Simulation summary

CO2* → CO* + O* step on an Rh(211) surface pre-dosed with 9.4 CO per nm², slab cell with a surface area of 1.07 nm² by rev-vdW-DF2 (remark: this method missed its lab check on clean surfaces' barriers; it binds differently on the clean surface) => TS energy shift, covered minus clean surface, gas-referenced 1.21 eV
the reaction IrCp(CO)2* + H* → Ir(CO)2* + CpH* on Ir(211) precovered with 5.5 H per nm², 1.82 nm² cell by rev-vdW-DF2 (remark: this method missed its lab check on clean surfaces' barriers; the clean surface's value is doubtful; the barrier may be too low, as DFT didn't follow the whole path; only an estimate, as no saddle converged; the clean surface's cell may differ in width) => TS energy shift, covered minus clean surface, gas-referenced 1.67 eV
reaction Ru(C2H5)Cp(CO)2* → Ru(C2H5)(CO)2* + (Cp)* on Ru(0001) precovered with 1.9 (Cp) per nm², slab cell with a surface area of 1.59 nm² by RPBE//rev-vdW-DF2 (remark: DFT didn't follow the whole path; the clean surface's value is doubtful; it binds differently on the clean surface) => TS energy shift, covered minus clean surface, gas-referenced 1.10 eV
fragmentation of adsorbed Si2Cl6 into adsorbed SiCl2SiCl3 and one chlorine adatom on the Si-terminated (111) face of C54 TiSi2 precovered with iodine at an areal density of 5.1 atoms/nm², slab cell with a surface area of 1.36 nm² by rev-vdW-DF2 (remark: this method missed its lab check on clean surfaces' barriers; the layer rearranges into a higher form than its reference, and a lower one may exist; only an estimate, as no saddle converged; it binds differently on the clean surface) => TS energy shift, covered minus clean surface, gas-referenced 1.92 eV
elementary step CH3CH(CH3)OH* → CH3C(CH3)OH* + H* on CH2CHCHCH2-covered Mo(110) with 1.8 preadsorbed CH2CHCHCH2 per nm², slab cell with a surface area of 1.12 nm² by RPBE//rev-vdW-DF2 (remark: the layer has a lower arrangement that the search missed) => TS energy shift, covered minus clean surface, gas-referenced 0.36 eV
reaction SiH3N(CH3)2* → SiH2N(CH3)2* + H* on Si-terminated TaSi2(10-12) precovered with 7.9 CH3 per nm², slab cell with a surface area of 1.53 nm² by r²SCAN+rVV10//rev-vdW-DF2 (remark: the same calculation in rev-vdW-DF2 missed its lab check on clean surfaces' barriers; the layer has a lower arrangement that the search missed; the surface itself rearranges; it binds differently on the clean surface) => TS energy shift, covered minus clean surface, gas-referenced 2.08 eV
reaction H2* + Cl* → HCl* + H* on Co/Si-terminated CoSi(100) precovered with 8.5 Cl per nm², slab cell with a surface area of 1.17 nm² by r²SCAN+rVV10//rev-vdW-DF2 (remark: the same calculation in rev-vdW-DF2 missed its lab check on clean surfaces' barriers; the barrier may be too high, as the path starts above the reactants' lowest state; the surface itself rearranges; the slab's lower magnetic state isn't used; it binds differently on the clean surface; the clean surface's value is doubtful) => TS energy shift, covered minus clean surface, gas-referenced 1.70 eV
reaction Ni(dmap)2* → Ni(CH3N(CH3)CH2C(CH3)O)(dmap)* + H* on Al/Ni-terminated NiAl(110) precovered with 7.3 CH3 per nm², 1.64 nm² cell, dmap: 1-dimethylamino-2-propoxide by RPBE//rev-vdW-DF2 (remark: it binds differently on the clean surface) => TS energy shift, covered minus clean surface, gas-referenced 1.05 eV
WOCl4* → WCl4* + O* on the Si-terminated tetragonal WSi2(112) surface with 4.8 CH3/nm² preadsorbed, slab cell with a surface area of 1.24 nm² by RPBE//rev-vdW-DF2 (remark: the clean surface was searched harder than the layer; it binds differently on the clean surface) => TS energy shift, covered minus clean surface, gas-referenced 1.90 eV
reaction H2* → 2 H* on Al/Sc-terminated Al3Sc(111) precovered with 16.4 Al per nm², slab cell with a surface area of 1.16 nm² by r²SCAN+rVV10//rev-vdW-DF2 (remark: the same calculation in rev-vdW-DF2 missed its lab check on clean surfaces' barriers; it binds differently on the clean surface) => TS energy shift, covered minus clean surface, gas-referenced 0.58 eV
Si2Cl6* dissociation into SiCl2SiCl3* and Cl* on Si-terminated CoSi2(111) with 5.4 preadsorbed Co atoms per nm², slab cell with a surface area of 1.12 nm² by rev-vdW-DF2 (remark: this method missed its lab check on clean surfaces' barriers; the saddle is mainly another motion than the bond's breaking; it binds differently on the clean surface) => TS energy shift, covered minus clean surface, gas-referenced -1.46 eV
reaction Cu(P(CH3)3)(acac)* → Cu(P(CH3)3)* + acac* on Al-terminated θ-CuAl2(001) precovered with 1.6 acac per nm², 1.83 nm² cell, acac: acetylacetonate by rev-vdW-DF2 (remark: this method missed its lab check on clean surfaces' barriers; the layer rearranges into a higher form than its reference, and a lower one may exist; only an estimate, as no saddle converged; the clean surface's value is doubtful) => TS energy shift, covered minus clean surface, gas-referenced 0.05 eV
SiH4* + Br* → SiH3* + HBr* on Si-terminated Mo3Si(110) with a Br precoverage of 7.4 per nm², slab cell with a surface area of 1.35 nm² by optB88-vdW//rev-vdW-DF2 (remark: the same calculation in rev-vdW-DF2 missed its lab check on clean surfaces' barriers; the barrier may be too high, as the path starts above the reactants' lowest state; the layer rearranges into a higher form than its reference, and a lower one may exist; only an estimate, as no saddle converged; it binds differently on the clean surface) => TS energy shift, covered minus clean surface, gas-referenced 4.30 eV
reaction NbBr5* → NbBr4* + Br* on Si-terminated NbSi2(10-12) precovered with 6.5 CH3 per nm², slab cell with a surface area of 1.53 nm² by optB88-vdW//rev-vdW-DF2 (remark: the same calculation in rev-vdW-DF2 missed its lab check on clean surfaces' barriers; the barrier may be far too high, as the path may not begin at the reactant's lowest pose; the surface itself rearranges; the layer rearranges into a higher form than its reference, and a lower one may exist; may include a further rebuilding of the surface; only an estimate, as no saddle converged; it binds differently on the clean surface) => TS energy shift, covered minus clean surface, gas-referenced 2.52 eV
the reaction Ti(N(CH3)2)2Cl2* → Ti(N(CH3)2)Cl2* + N(CH3)2* on Al-terminated Al3Ti(110) precovered with 5.0 C2H5 per nm², 1.4 nm² cell by RPBE//rev-vdW-DF2 (remark: the barrier may be too high, as the path starts above the reactants' lowest state; the saddle has no imaginary mode on a rigid slab; the program warned about an electronic state; the layer rearranges into a higher form than its reference, and a lower one may exist; it binds differently on the clean surface) => TS energy shift, covered minus clean surface, gas-referenced 3.92 eV
elementary step Ni(CO)* → CO* + Ni* on an Si-terminated NiSi2(111) slab carrying 10.4 preadsorbed Si per nm², slab cell with a surface area of 1.15 nm² by rev-vdW-DF2 (remark: this method missed its lab check on clean surfaces' barriers; the surface itself rearranges; it binds differently on the clean surface; the clean surface's value is doubtful) => TS energy shift, covered minus clean surface, gas-referenced 0.28 eV
the reaction SiH2I2* → SiH2I* + I* on Si-terminated tetragonal MoSi2(112) precovered with 6.5 Br per nm², 1.24 nm² cell by rev-vdW-DF2 (remark: this method missed its lab check on clean surfaces' barriers; the layer has a lower arrangement that the search missed; the barrier may be too high, as the path starts above the reactants' lowest state; the surface itself rearranges; the layer rearranges into a higher form than its reference, and a lower one may exist; it binds differently on the clean surface) => TS energy shift, covered minus clean surface, gas-referenced 2.12 eV
the reaction Pt(CH2CHCH2)2* → Pt(CH2CHCH2)* + CH2CHCH2* on Si-terminated PtSi(011) (axes b < a < c) precovered with 15.8 Si per nm², 1.58 nm² cell by RPBE//rev-vdW-DF2 (remark: the barrier may be far too high, as the path may not begin at the reactant's lowest pose; the surface itself rearranges; the search may have missed a lower arrangement of the layer; it binds differently on the clean surface) => TS energy shift, covered minus clean surface, gas-referenced 1.28 eV
reaction Ru(chd)(CO)3* → Ru(chd)(CO)2* + CO* on Ru/Si-terminated CsCl-type RuSi(110) precovered with 12.9 Si per nm², 1.7 nm² cell, chd: 1,3-cyclohexadiene by RPBE//rev-vdW-DF2 (remark: the clean surface was searched harder than the layer; it binds differently on the clean surface) => TS energy shift, covered minus clean surface, gas-referenced 1.54 eV
the reaction NiCp(NO)* → Ni(Cp)* + NO* on Ni/Si-terminated NiSi(111) precovered with 7.8 Ni per nm², 1.16 nm² cell by r²SCAN+rVV10//rev-vdW-DF2 (remark: the same calculation in rev-vdW-DF2 missed its lab check on clean surfaces' barriers; it binds differently on the clean surface) => TS energy shift, covered minus clean surface, gas-referenced -0.37 eV
the reaction NiCp(NO)* → Ni(NO)* + (Cp)* on Ni-terminated δ-Ni2Si(100) (axes b < a < c) precovered with 5.7 CH3 per nm², 1.05 nm² cell by rev-vdW-DF2 (remark: this method missed its lab check on clean surfaces' barriers; the layer rearranges into a higher form than its reference, and a lower one may exist; the clean surface was searched harder than the layer; it binds differently on the clean surface) => TS energy shift, covered minus clean surface, gas-referenced 1.90 eV